Computed values

When the reaction Ru(tmm)(CO)3 → Ru(tmm)(CO)2* + CO* (Ru(tmm)(CO)3 = tricarbonyl(trimethylenemethane)ruthenium) at a full inhibitor layer of isopropanol (bound by iPrOH → C3H7O* + ½ H2; 5.0 per nm²), less one molecule per cell, on clean (100)-oriented TiN surface (1.78 nm² cell) is calculated with r2SCAN+rVV10 (remark: not checked against measurements; from a constrained structure, not a true saddle; the top may be a constrained point on the way into the layer), the apparent barrier (transition state vs. separated reactants) is 0.65 eV and the TS energy on the inhibited surface relative to that on the uninhibited surface, each at its best site is 1.42 eV.

When the reaction O-H* + MoO2Cl2 → O-MoO2Cl* + HCl at a full inhibitor layer of ethanol (bound by EtOH + OH* → C2H5O* + H2O; 3.4 per nm²), less one molecule per cell, on model native oxide of Mo: a-MoO3, 4.1 OH nm⁻² (1.46 nm² cell) is calculated with HSE06-D3(BJ)//r2SCAN+rVV10 (remark: not checked against measurements; from a constrained structure, not a true saddle; one patch of a glass that a learned potential made), the apparent barrier (transition state vs. separated reactants) is 0.11 eV, the activation barrier relative to the adsorbed state is 0.82 eV and the TS energy on the inhibited surface relative to that on the uninhibited surface, each at its best site is -0.15 eV.

When the reaction HfCl4 → HfCl3* + Cl* at a full inhibitor layer of benzoic acid (bound by PhCOOH + OH* → C7H5O2* + H2O; 5.0 per nm²) on a-HfO2 slab with 6.7 surface OH per nm² (1.19 nm² cell) is calculated with ωB97M-V//r2SCAN+rVV10 (remark: not checked against measurements; a higher saddle may lie on the way; one patch of a glass that a learned potential made), the apparent barrier (transition state vs. separated reactants) is 1.61 eV, the activation barrier relative to the adsorbed state is 2.11 eV and the TS energy on the inhibited surface relative to that on the uninhibited surface, each at its best site is 4.16 eV.

When the reaction Ru(EtCp)2 → C14H17Ru* + H* (by C-H scission; Ru(EtCp)2 = bis(ethylcyclopentadienyl)ruthenium) at a full inhibitor layer of butanethiol (bound by BuSH → C4H9S* + H*; 4.4 per nm²) on bare NiSi(010), in the setting Pnma, whose b is the shortest axis (1.13 nm² cell) is calculated with r2SCAN+rVV10 (remark: not checked against measurements; a surface atom is drawn up, over an unknown barrier; from a constrained structure, not a true saddle; the slab has a lower form), the apparent barrier (transition state vs. separated reactants) is 3.58 eV, the activation barrier relative to the adsorbed state is 4.41 eV and the TS energy on the inhibited surface relative to that on the uninhibited surface, each at its best site is 4.92 eV.

We ran rev-vdW-DF2//r2SCAN+rVV10 on the reaction SiH2(NEt2)2 → C8H21N2Si* + H* (by C-H scission; SiH2(NEt2)2 = bis(diethylamino)silane) at a full inhibitor layer of aniline (bound by aniline → C6H6N* + ½ H2; 5.4 per nm²), less one molecule per cell, on Cu(111) (clean surface) (1.48 nm² cell) (remark: not checked against measurements) and found that its apparent barrier (transition state vs. separated reactants) is 1.91 eV, its activation barrier relative to the adsorbed state is 2.45 eV, its TS energy on the inhibited surface relative to that on the uninhibited surface, each at its best site is 2.13 eV and its adsorbed-product state energy with respect to the isolated reactants is 1.50 eV.

We ran r2SCAN+rVV10 on the reaction Hf(NMe2)4 → C8H23HfN4* + H* (by C-H scission; Hf(NMe2)4 = tetrakis(dimethylamido)hafnium) at a full inhibitor layer of octylphosphonic acid (bound by OctPO3H2 → PC8H18O3* + ½ H2; 5.4 per nm²) on W(110) (clean surface) (1.48 nm² cell) (remark: not checked against measurements; a surface atom is drawn up, over an unknown barrier; from a constrained structure, not a true saddle; its electronic state is in doubt) and found that its apparent barrier (transition state vs. separated reactants) is 12.52 eV, its activation barrier relative to the adsorbed state is 13.12 eV and its TS energy on the inhibited surface relative to that on the uninhibited surface, each at its best site is 16.13 eV.

We ran r2SCAN+rVV10 on the reaction MoO2Cl2 → MoOCl2* + O* at a full inhibitor layer of CF3C2H4SH (bound by CF3C2H4SH → C3H4SF3* + ½ H2; 5.9 per nm²) on Mo(110) (clean surface) (1.54 nm² cell) (remark: not checked against measurements; the top may be a constrained point on the way into the layer) and found that its apparent barrier (transition state vs. separated reactants) is 3.52 eV and its TS energy on the inhibited surface relative to that on the uninhibited surface, each at its best site is 8.68 eV.

We ran optB88-vdW//r2SCAN+rVV10 on the reaction HfCl4 → HfCl3* + Cl* at a full inhibitor layer of (dimethylamino)dimethyl(3,3,3-trifluoropropyl)silane (bound by SiMe2(C2H4CF3)(NMe2) → SiC7H15NF3* + ½ H2; 1.9 per nm²), less one molecule per cell, on Ru(0001) (clean surface) (1.57 nm² cell) (remark: not checked against measurements; an unconfirmed saddle; the inhibitors move aside, over an unknown barrier) and found that its apparent barrier (transition state vs. separated reactants) is -2.36 eV, its activation barrier relative to the adsorbed state is 0.38 eV and its TS energy on the inhibited surface relative to that on the uninhibited surface, each at its best site is -0.12 eV.